bare (100) face of TiN, reaction HfCl4 → HfCl3* + Cl* at a full inhibitor layer of acetylacetone (enol) (bound by Hacac → C5H7O2* + ½ H2; 3.4 per nm²), slab cell with a surface area of 1.78 nm²
functional: optB88-vdW//r²SCAN+rVV10
remark: not checked against measurements; from a constrained structure, not a true saddle
transition-state energy (relative to the separated reactants): 0.38 eV
activation barrier (from the adsorbed state): 0.89 eV
shift of the transition-state energy by the inhibitor (inhibited less uninhibited surface, each at its best site): 2.22 eV

bare Ru(0001) slab, F atom (bonded to 3 Ru of the surface; one of 2 alike) of reacted XeF2 (split into Xe (on Ru) and 2 × F (on Ru)), coverage 0.99 × 10¹⁴ cm⁻²
functional: r²SCAN ΔSCF on r²SCAN+rVV10 geometries
remark: not checked against measurements; other products may be lower
core-level F 1s binding-energy shift (relative to F bonded to Xe in gaseous XeF2, after adding the adsorbate-free surface's work function): -3.14 eV
initial-state part of the F 1s shift (relative to F bonded to Xe in gaseous XeF2, after adding the adsorbate-free surface's work function): 0.12 eV
final-state (screening) part of the F 1s shift (relative to F bonded to Xe in gaseous XeF2, after adding the adsorbate-free surface's work function): -3.26 eV